r²SCAN+rVV10 gives a film of Ag₂SeO₄(001) on MgBr₂(0001) an ideal work of separation of 0.233 J/m2, a shortest nearest-neighbor distance across the interface of 3.05 Å and an interface dipole of 0.366 eV.
r²SCAN+rVV10 predicts that a film of NdRhO₃(100) on AlP(110) has an ideal work of separation of 2.56 J/m2, a shortest nearest-neighbor distance across the interface of 1.78 Å and an interface dipole of -0.665 eV.